Computed values

GGA-PBEsol run on Fe3MnNiPd3 (space group Pmm2), (001) biaxial strain, ε = +0.8% finished: spin polarisation near the Fermi level = -54.42 %, largest local spin magnetic moment μ_spin = 3.436 μ_B, E_strained − E_unstrained = 1.895 meV per atom, average in-plane stress (tensile positive) = 2.926 GPa
r²SCAN run on ordered Ga0.75Al0.25N (space group P3m1), under uniaxial strain of +1.6% in the [0001] direction finished: volume = 11.3 Å³ per atom